{"formula": "NiPdIr₂ (112̄0) surface", "sg": "R3̄m", "case": "4.0 Å film", "xc": "vdW-DF-cx", "density of states within about 0.2 eV of the Fermi level [states/eV per atom]": 1.776}
{"formula": "HgCd₂S₃", "sg": "P6₃mc", "case": "neutral H interstitial, 36-atom cell, from the pure elements", "xc": "HSE06", "remark": "doubtful: it includes the strain energy of another functional's geometry", "defect formation energy [eV]": 1.5}